Computed values

Within r²SCAN, Pt2Pd4GeSi2 (Amm2) (+1.6% uniaxial deformation along [001]) is found to have a N(E) within ~0.2 eV of E_F of 0.197 states/eV per atom.
HfNiSi (F-43m) was studied in MACE-MPA-0 (machine-learned potential), where its lowest zone-centre optic mode frequency (negative when imaginary) equals 205.7 cm-1.